First-principles data

cubic Cu2LiSi in Fm-3m, no. 225 by r²SCAN => formation enthalpy -0.2 eV atom⁻¹
rhombohedral TaFeMn2O6 in R3, no. 146 by r2SCAN+U => formation enthalpy -2.4 eV atom⁻¹
hexagonal Nb3SeS3 in P6_3/m, no. 176 by r2SCAN+rVV10 => formation enthalpy -1.2 eV atom⁻¹
tetragonal Mn5MgO8 in I-4m2, no. 119 by r2SCAN+rVV10 => formation enthalpy -2.3 eV atom⁻¹
orthorhombic CoTmGe2 in Cmcm, no. 63 by r²SCAN => formation enthalpy -0.6 eV atom⁻¹
monoclinic AuAgS2 in C2/m, no. 12 by r²SCAN => formation enthalpy -0.1 eV atom⁻¹
C49 HfGe2 by r²SCAN => formation enthalpy -0.5 eV atom⁻¹
Cr(BF4)F in C2/c by r2SCAN+U => formation enthalpy -2.9 eV atom⁻¹
Cu3VTe4 in P-43m by HSE => formation enthalpy -0.4 eV atom⁻¹
inverse perovskite SnLa3N by r2SCAN+rVV10 => formation enthalpy -1.2 eV atom⁻¹
CaMg2As2 in P-3m1 by r2SCAN+rVV10 => formation enthalpy -1.1 eV atom⁻¹
monoclinic WCaSr2O6 by r2SCAN+rVV10 => formation enthalpy -3.1 eV atom⁻¹
rhombohedral La2SI2 in R-3m, no. 166 by rev-vdW-DF2 => formation enthalpy -1.8 eV atom⁻¹
Hg2ZnS3 in Cc by r2SCAN+rVV10 => formation enthalpy -0.5 eV atom⁻¹
orthorhombic Nb2ScC3 in Pnma, no. 62 by r²SCAN => formation enthalpy -0.7 eV atom⁻¹
orthorhombic PtGeS in Pca2_1, no. 29 by HSE => formation enthalpy -0.7 eV atom⁻¹
In6TeO12 in R-3 by HSE => formation enthalpy -1.5 eV atom⁻¹
TiMoC2 in P63/mmc by r²SCAN => formation enthalpy -0.6 eV atom⁻¹
tetragonal SnBe2SiAs4 in I-4, no. 82 by r²SCAN => formation enthalpy -0.3 eV atom⁻¹
orthorhombic In2MgSc5 in Amm2, no. 38 by r²SCAN => formation enthalpy -0.3 eV atom⁻¹
tetragonal TiSc4N5 in I4/m, no. 87 by r²SCAN => formation enthalpy -2.1 eV atom⁻¹
orthorhombic Y4AsTe3 in Cmmm, no. 65 by r2SCAN+rVV10 => formation enthalpy -1.7 eV atom⁻¹
Tb3CuGa3 in C2/m by r²SCAN => formation enthalpy -0.7 eV atom⁻¹
YAgBi2 in P4/nmm by r²SCAN => formation enthalpy -0.5 eV atom⁻¹